Simulation summary

With PET-MAD-S 1.6 (machine-learned potential), we obtain for IrPTe in Pca2₁ a lowest q = 0 optical phonon frequency ν_opt (minus sign if imaginary) of 106.9 cm⁻¹, a κl,avg (300 K) of 30.08 W/(m K) and a mean κ_lat of the monoisotopic crystal at T = 300 K of 32.27 W/(m K).
With r2SCAN+rVV10, we obtain for HgS₂Sn in P4/mmm an electronic density of states near the Fermi level (within about 0.4 eV) of 0.211 states/eV per atom, a G_VRH of 26.20 GPa, a Young's modulus E in the Hill approximation of 69.95 GPa, a highest Γ-point phonon frequency of the simulation cell of 228.3 cm⁻¹ and a polycrystalline Poisson's ratio ν (Hill average) of 0.335.